Calculated properties

bare, unpassivated (110) NiAl, Cl atom (bonded to Mo, and to Al of the surface; one of 2 alike) of intact adsorbed MoO2Cl2, areal coverage of 1.08 per square nanometer by r²SCAN ΔSCF on r²SCAN+rVV10 geometries (remark: its lab check passed, but had no case like this) -> core-level Cl 2p3/2 binding energy (from the Fermi level, calibrated to one measured line) 198.49 eV